## KNb7Bi2 (P4/nmm)
r²SCAN+rVV10 results
mean surface energy of the equilibrium shape: 0.29 J/m²
share of the equilibrium shape on its main form of face: 84 %
flatness of the equilibrium shape: 9.65
elongation of the equilibrium shape: 1
sphericity of the equilibrium shape: 0.45

## WRuPd (R-3m)
DFT (PBEsol) results
volume: 14.5 Å³ per atom

## Ge2Sb (C2/m)
DFT (r2SCAN) results
bulk modulus: 36 GPa

## Sr2In2S3 (111) (I2_13)
r²SCAN+rVV10 results
surface energy: 0.57 J/m²